Computed values

Formula; Space group; Case; Functional; Result
GeSiCSn; P63mc; neutral Si-on-Sn antisite, 32-atom cell, from the pure elements; GGA-PBEsol; defect formation energy -0.08 eV
NbTe4; P4/mcc, tetragonal; -; r²SCAN; maximum zone-centre phonon frequency ω_max of the modelled cell 219.6 cm⁻¹